First-principles data

Formula & Space group & Theory & Remark & Result \\
\hline
Mg2Cd3SSe4 & Imm2 & DFT-PBEsol & - & hole mass (harmonic mean over directions) 0.333 m_e; shear modulus (Hill average) 15.56 GPa; Young's modulus (Hill average) 42.41 GPa; Poisson's ratio (Hill average) 0.363; longitudinal speed of sound in a polycrystal 3.976 km/s \\
K2CaGe2S4 & C2/m & DFT-PBEsol & doubtful & hole mass (harmonic mean over directions) 0.541 m_e \\
ZnH2CdO2Cl2 & P3m1 & DFT-r2SCAN & - & hole mass (harmonic mean over directions) 1.417 m_e \\
Cs3RbC4N4 & Fmm2 & N12 & doubtful & hole mass (harmonic mean over directions) 3.006 m_e \\
CuAg2C3N3SeS2 & Cm & BLYP+U+D3(BJ) & - & hole mass (harmonic mean over directions) 0.644 m_e \\
K2Na2TiTe4 & C222 & TM & - & hole mass (harmonic mean over directions) 0.981 m_e \\
Sr3As2 & P-3m1 & DFT (LDA) & - & hole mass (harmonic mean over directions) 0.243 m_e; shear modulus (Hill average) 19.93 GPa; Young's modulus (Hill average) 51.46 GPa; elastic constant C11 73.81 GPa; elastic constant C12 34.61 GPa; elastic constant C13 30.95 GPa \\
Ba3OS2 & P-3m1 & DFT-PBEsol & - & hole mass (harmonic mean over directions) 0.605 m_e; shear modulus (Hill average) 24.55 GPa; Young's modulus (Hill average) 63.69 GPa; elastic constant C11 77.08 GPa; elastic constant C12 41.80 GPa \\
ordered Al0.5Ga0.5Se & Cm & r2SCAN+D3(BJ) & - & hole mass (harmonic mean over directions) 0.804 m_e \\
LiNbIrIn & F-43m & TASK & - & hole mass (harmonic mean over directions) 0.278 m_e \\
RbKCdTe2 & I-4m2 & r2SCAN+D4 & - & hole mass (harmonic mean over directions) 0.663 m_e \\
NaBeAs & P-6m2 & DFT-PBEsol & - & hole mass (harmonic mean over directions) 0.513 m_e; shear modulus (Hill average) 29.53 GPa; Young's modulus (Hill average) 73.22 GPa; energy relative to the P63/mmc structure 21.77 meV/atom; Poisson's ratio (Hill average) 0.240 \\
Mg2Zn3HgO6 & C2 & DFT (LDA) & - & hole mass (harmonic mean over directions) 1.026 m_e \\
Al6As5Sb & P3m1 & DFT-PBEsol & - & hole mass (harmonic mean over directions) 0.279 m_e; shear modulus (Hill average) 35.99 GPa; Young's modulus (Hill average) 91.79 GPa; elastic constant C11 120.8 GPa; elastic constant C12 46.75 GPa \\
ordered KSe0.75S0.25 & P3m1 & DFT-r2SCAN & - & hole mass (harmonic mean over directions) 1.010 m_e; highest zone-centre vibration of the computed cell 356.5 cm⁻¹; energy of mixing from KS and KSe in the P63/mmc structure 5.020 meV/atom \\
ZnPtO3 & R3c & r2SCAN+D3(BJ) & - & hole mass (harmonic mean over directions) 1.894 m_e; highest zone-centre vibration of the computed cell 649.8 cm⁻¹ \\
ordered Zn0.5Hg0.5S & P3m1 & mTASK & - & hole mass (harmonic mean over directions) 0.459 m_e \\
ZrMo2Se8 & P-3m1 & optB88-vdW & doubtful: the gap is so narrow that the bands may be inverted & hole mass (harmonic mean over directions) 0.504 m_e \\
KClF2 & P63/mmc & mBJ & doubtful & hole mass (harmonic mean over directions) 6.438 m_e \\
Zn2SnTe4 & I-4 & N12 & - & hole mass (harmonic mean over directions) 0.168 m_e \\
AlRhF6 & R-3 & DFT-r2SCAN & doubtful & hole mass (harmonic mean over directions) 6.192 m_e \\
AgMnInS3 & P1 & DFT-HSE06 & doubtful & hole mass (harmonic mean over directions) 1.133 m_e \\
Sn6SiO8 & F-43m & DFT-PBEsol & doubtful & hole mass (harmonic mean over directions) 0.730 m_e \\
CaSiF6 & Fm-3m & SCAN+rVV10 & doubtful & hole mass (harmonic mean over directions) 4.738 m_e \\
CuNO3 & R-3c & DFT-r2SCAN & - & hole mass (harmonic mean over directions) 2.107 m_e \\
NaYSeTe & R3m & DFT (LDA) & - & hole mass (harmonic mean over directions) 0.365 m_e \\
Cs3RbCu2AsP & Pm & DFT-r2SCAN & - & hole mass (harmonic mean over directions) 1.116 m_e; highest zone-centre vibration of the computed cell 342.1 cm⁻¹; energy of mixing from Cs3RbCu2As2 and Cs3RbCu2P2 in the Pm structure -2.810 meV/atom \\
GaIBr & C2/m & DFT (LDA) & - & hole mass (harmonic mean over directions) 0.618 m_e; shear modulus (Hill average) 7.85 GPa; Young's modulus (Hill average) 20.14 GPa; highest zone-centre vibration of the computed cell 296.3 cm⁻¹; Poisson's ratio (Hill average) 0.283 \\
CdLu2SiO6 & R-3 & DFT-r2SCAN & doubtful & hole mass (harmonic mean over directions) 2.015 m_e \\
KAlSe2 & R-3m & DFT-PBEsol & - & hole mass (harmonic mean over directions) 0.531 m_e; shear modulus (Hill average) 28.15 GPa; Young's modulus (Hill average) 70.53 GPa; elastic constant C11 90.77 GPa; elastic constant C12 33.29 GPa \\
ordered In0.75Ga0.25Te & Cmcm & DFT-r2SCAN & doubtful: the gap is so narrow that the bands may be inverted & hole mass (harmonic mean over directions) 0.398 m_e \\
Mo3S3SeTe2 & Cm & PBEsol+SOC & - & hole mass (harmonic mean over directions) 1.032 m_e \\